{"formula": "sapphire (Al2O3)", "case": "Y–Zr defect pair (YAl–ZrAl), charge -1, spin 1, about C1 symmetry, nucleus: Al with 6 O at 1.73 to 2.05 Å, 3.64 Å from the atom with the most spin", "xc": "HSE", "²⁷Al nuclear quadrupole coupling constant (NQCC) [MHz]": -11.1, "electric field gradient asymmetry parameter": 0.31, "net spin within the atom's Voronoi cell [electrons]": 0.004, "N_s↑ − N_s↓ in the atom's PAW sphere [electrons]": 0.002, "integrated p spin density inside the atomic PAW sphere [electrons]": 0.002, "d-orbital spin population in the atom's PAW sphere [electrons]": 0.001}